Computed values

Q: What does r2SCAN with the coupling to phonons give for orthorhombic C3Nb2Ti [Immm] (spin-orbit: if heavy)?
A: The γ (r2SCAN, with SOC correction if any) is 7.42 mJ/(mol K²).